Computed values

At the r2SCAN with half a core hole level, an O atom (neighbours Ga at 1.91 Å (which has 4 O), In at 2.21 Å (4 O), In at 2.33 Å (6 O), In at 2.42 Å (6 O); 1.95 Å from the defect) at an O vacancy (charge +2; the missing O was bonded to 3 In and 1 Zn; nearest metals In at 2.2 Å, Zn at 2.3 Å, In at 2.4 Å, In at 2.6 Å and Ga at 3.1 Å) in amorphous InGaZnO4 (convolved with a 1 eV broadening function, energies calibrated on the observed peak of ZnO) (remark: not checked against measurements; a learned potential made the glass) shows a peak cross-section of the O K-edge absorption (1st of 3 peaks) of 1.20 Mb, a peak cross-section of the O K-edge absorption (2nd of 3 peaks) of 1.14 Mb and a peak cross-section of the O K-edge absorption (3rd of 3 peaks) of 0.44 Mb.

According to scalar-relativistic CCSD(T), a single gas-phase pair of neutral O and Pb atoms (lowest state identified, atoms colliding head-on, vs. initial relative kinetic energy) (remark: not checked against measurements) has a distance of closest approach (at 300 eV) of 0.725 Å and a distance of closest approach (at 1000 eV) of 0.507 Å.

According to harmonic transition-state theory on RPBE//rev-vdW-DF2, the reaction AlH3Cl* → AlH3* + Cl* on Al/Ir-terminated IrAl(110) (remark: a bond is so stretched that an adsorbate may be little more than its pieces) has a log10 of the forward rate constant in s⁻¹ (200 °C) of 5.1, a log10 of the forward rate constant in s⁻¹ (300 °C) of 6.4, a log10 of the forward rate constant in s⁻¹ (400 °C) of 7.4 and a log10 of the backward rate constant in s⁻¹ (300 °C, per site at unit coverages) of 10.4.

At the r2SCAN on HSE06 geometries level, the V_Si–Zn_Si pair in diamond cubic elemental silicon (Fd-3m) (charge -2, spin 1, about C3v symmetry, nucleus: Zn with 3 Si at 2.38 Å, part of the defect, 3.58 Å from the atom with the most spin) (remark: the isotropic part lacks core polarization) shows an isotropic ⁶⁷Zn hyperfine coupling a of -6.89 MHz and an axial ⁶⁷Zn hyperfine coupling b (A∥ = a + 2b) of -0.62 MHz.